DFT (PBEsol) predicts that BaLaCuS3 in #11 has a lowest zone-center optical phonon frequency (negative if imaginary) of 48.05 cm^-1.

PET-MAD-S 1.6 (machine-learned potential) gives Sc4AgZn2Al in R-3m a lowest zone-center optical phonon frequency (negative if imaginary) of 83.86 cm^-1.

DFT (PBEsol) predicts that LaRh6In5 in #65 has a lowest zone-center optical phonon frequency (negative if imaginary) of 84.93 cm^-1.

PET-OMat-S (machine-learned potential) gives Sr3Au2Sn2 in #12 a lowest zone-center optical phonon frequency (negative if imaginary) of 52.76 cm^-1.

EAM (force field) gives Ta10W in #12 a lowest zone-center optical phonon frequency (negative if imaginary) of 85.79 cm^-1.

MACE-MPA-0 (machine-learned potential) gives BaAg2Al in #194 a lowest zone-center optical phonon frequency (negative if imaginary) of 37.32 cm^-1.

DFT (PBEsol) gives BaSrZn2SiSn in #156 a lowest zone-center optical phonon frequency (negative if imaginary) of 59.24 cm^-1.

SevenNet-l3i5 (machine-learned potential) predicts that CrNi5 in #123 has a lowest zone-center optical phonon frequency (negative if imaginary) of 98.85 cm^-1.

PET-OMAD-S (machine-learned potential) predicts that V4Mo3 in #166 has a lowest zone-center optical phonon frequency (negative if imaginary) of 155.4 cm^-1.

DFT (PBEsol) predicts that TiAg2 in #191 has a lowest zone-center optical phonon frequency (negative if imaginary) of 18.24 cm^-1.

DFT (PBEsol) gives PtPd5Cu6 in #65 a lowest zone-center optical phonon frequency (negative if imaginary) of 37.09 cm^-1.

r2SCAN+D3(BJ) predicts that SbSeO in #5 has a lowest zone-center optical phonon frequency (negative if imaginary) of 61.99 cm^-1.